DFT results

| Formula | Space group | Case | Method | E_f(defect) at E_F = (E_V + E_C)/2 for the most favorable chemical potentials [eV] | E_form (lowest-energy defect site, midgap E_F, growth conditions favouring the defect) [eV] |
|---|---|---|---|---|---|
| Bi12SnO20 | I23 | Al on Sn's site | the study of a defect (r2SCAN, against HSE06's band edges, with one trapped carrier's self-interaction removed) | -0.33 | -0.33 |